Computed values

magnesium ruthenium arsenide (MgRuAs) [Pnma, No. 62], neutral ruthenium vacancy, 24-atom host supercell, chemical potentials taken from the elemental phases by r2SCAN => formation energy 0.72 eV
vanadyl molybdate [P4/n, No. 85], zirconium atom occupying a molybdenum lattice site, sublattice concentration 1/4 by MS-B86bl => density of states within about 0.4 eV of the Fermi level 0.158 states/eV per atom, spin polarisation near the Fermi level 67.92 %, net spin moment of the cell 1.994 μB, largest spin moment on one atom 0.451 μB